At the r2SCAN+rVV10 level, the (001) facet of AlBiS₃ [P2₁/c] (terminated by Bi over S and S) shows a Bi surface-atom displacement along the outward normal, referenced to the slab center of -0.13 Å.
According to PBE0, a silicon–silicon defect pair (Si_La–Si_La) in A-type La₂O₃ (remark: the host may rearrange around Si_La–Si_La(-2)) has a binding energy Eb (positive means attraction) for Si_La′ + Si_La′ -> (Si_La-Si_La)′′ of 0.89 eV.